First-principles data

Hf3Pt12Au in No. 123; r2SCAN; Drude plasma energy ħΩ_p 3.56 eV; RMS Fermi velocity 3.94 ×10⁵ m/s; product of resistivity and mean free path 17.5 ×10⁻¹⁶ Ω m²; plasma frequency along the direction where it is lowest 2.42 eV; highest plasma frequency ω_p in any direction 4.01 eV; resistivity × MFP along the best axis 14.3 ×10⁻¹⁶ Ω m²
MnCuGa in No. 189; r2SCAN; Drude plasma energy ħΩ_p 2.87 eV; RMS Fermi velocity 3.43 ×10⁵ m/s; product of resistivity and mean free path 22.2 ×10⁻¹⁶ Ω m²; plasma frequency along the direction where it is lowest 2.59 eV; highest plasma frequency ω_p in any direction 3.37 eV; resistivity × MFP along the best axis 15.9 ×10⁻¹⁶ Ω m²
Sn4Sb2P in No. 166; r²SCAN+rVV10; Drude plasma energy ħΩ_p 4.85 eV; RMS Fermi velocity 8.99 ×10⁵ m/s; product of resistivity and mean free path 20.1 ×10⁻¹⁶ Ω m²; plasma frequency along the direction where it is lowest 3.66 eV; highest plasma frequency ω_p in any direction 5.34 eV; resistivity × MFP along the best axis 16.9 ×10⁻¹⁶ Ω m²
YSnSi in No. 63; r2SCAN; Drude plasma energy ħΩ_p 5.23 eV; RMS Fermi velocity 7.78 ×10⁵ m/s; product of resistivity and mean free path 15.3 ×10⁻¹⁶ Ω m²; plasma frequency along the direction where it is lowest 3.20 eV; highest plasma frequency ω_p in any direction 6.62 eV; resistivity × MFP along the best axis 10.2 ×10⁻¹⁶ Ω m²
Na2Ag2UTe4 in No. 12; r²SCAN+rVV10; Drude plasma energy ħΩ_p 1.19 eV; RMS Fermi velocity 2.24 ×10⁵ m/s; product of resistivity and mean free path 118 ×10⁻¹⁶ Ω m²; plasma frequency along the direction where it is lowest 0.16 eV; highest plasma frequency ω_p in any direction 2.04 eV; resistivity × MFP along the best axis 43.2 ×10⁻¹⁶ Ω m²
Sc2Pd3In in P-3m1; r2SCAN; Drude plasma energy ħΩ_p 4.34 eV; RMS Fermi velocity 4.84 ×10⁵ m/s; product of resistivity and mean free path 13.4 ×10⁻¹⁶ Ω m²; plasma frequency along the direction where it is lowest 4.30 eV; highest plasma frequency ω_p in any direction 4.44 eV; resistivity × MFP along the best axis 13.0 ×10⁻¹⁶ Ω m²
Sc8RhGa3 in P63mc; r2SCAN; Drude plasma energy ħΩ_p 0.45 eV; RMS Fermi velocity 1.46 ×10⁵ m/s; product of resistivity and mean free path 387 ×10⁻¹⁶ Ω m²; plasma frequency along the direction where it is lowest 0.35 eV; highest plasma frequency ω_p in any direction 0.50 eV; resistivity × MFP along the best axis 338 ×10⁻¹⁶ Ω m²
ScZr2Ag in No. 8; r2SCAN; Drude plasma energy ħΩ_p 2.52 eV; RMS Fermi velocity 2.61 ×10⁵ m/s; product of resistivity and mean free path 22.2 ×10⁻¹⁶ Ω m²; plasma frequency along the direction where it is lowest 2.14 eV; highest plasma frequency ω_p in any direction 2.83 eV; resistivity × MFP along the best axis 17.2 ×10⁻¹⁶ Ω m²
Cu2Au2Si in No. 42; r2SCAN; Drude plasma energy ħΩ_p 3.83 eV; RMS Fermi velocity 8.00 ×10⁵ m/s; product of resistivity and mean free path 28.4 ×10⁻¹⁶ Ω m²; plasma frequency along the direction where it is lowest 3.34 eV; highest plasma frequency ω_p in any direction 4.12 eV; resistivity × MFP along the best axis 25.6 ×10⁻¹⁶ Ω m²
Sc5SbS4 in No. 71; r2SCAN; Drude plasma energy ħΩ_p 4.64 eV; RMS Fermi velocity 5.65 ×10⁵ m/s; product of resistivity and mean free path 13.6 ×10⁻¹⁶ Ω m²; plasma frequency along the direction where it is lowest 3.52 eV; highest plasma frequency ω_p in any direction 5.34 eV; resistivity × MFP along the best axis 10.9 ×10⁻¹⁶ Ω m²
InGa6Sn in Amm2; r2SCAN; Drude plasma energy ħΩ_p 8.60 eV; RMS Fermi velocity 12.4 ×10⁵ m/s; product of resistivity and mean free path 8.67 ×10⁻¹⁶ Ω m²; plasma frequency along the direction where it is lowest 8.40 eV; highest plasma frequency ω_p in any direction 8.97 eV; resistivity × MFP along the best axis 8.21 ×10⁻¹⁶ Ω m²
Sc2NbCo5Si2 in P4/mbm; r2SCAN; Drude plasma energy ħΩ_p 2.55 eV; RMS Fermi velocity 3.15 ×10⁵ m/s; product of resistivity and mean free path 25.6 ×10⁻¹⁶ Ω m²; plasma frequency along the direction where it is lowest 1.71 eV; highest plasma frequency ω_p in any direction 3.71 eV; resistivity × MFP along the best axis 13.3 ×10⁻¹⁶ Ω m²